formula	space group	theory	remark	magnetic moment [Bohr magnetons per atom]
cubic Cu6FeO8	Fm-3m	r2SCAN+U	the magnetic order is undecided	0.27